Computed values

According to r2SCAN+rVV10, LaPt4Zn2 (I4/mmm) has a D(E) averaged from about 0.2 eV below to about 0.2 eV above E_F of 0.450 states/eV per atom.
At the DFT (PBEsol) level, Ra2ZrSnO6 (Fm-3m) ((001) biaxial strain, ε = -1%) shows a strain energy per atom of 2.959 meV/atom and a ⟨σ_∥⟩ (tension positive) of -3.287 GPa.
According to WC, TaPd2Ni (P4/mmm) has a net magnetization of 0.00 Bohr magnetons per atom.
According to DFT (PBEsol), W2Ru3Al3 (P-6m2) has an incompressibility of 232 GPa.